{"compound": "wurtzite GaN", "space_group": "P63mc", "system": "Mn on Ga's site next to interstitial H, charge 0, spin 5/2, about C3v symmetry, nucleus: Mn with 1 H at 1.90 Å and 4 N at 2.00 to 2.46 Å, part of the defect and with the most spin", "method": "HSE06", "remark": "transition-metal guests' couplings missed their lab check; the orbital term is left out, and may be large", "principal value of A(⁵⁵Mn) with the smallest absolute value [MHz]": -16.7, "manganese-55 hyperfine tensor eigenvalue with the second-largest absolute value [MHz]": -16.7, "largest-magnitude principal value of the ⁵⁵Mn hyperfine tensor [MHz]": -32.4, "core-polarization contribution to the ⁵⁵Mn isotropic hyperfine constant [MHz]": -218}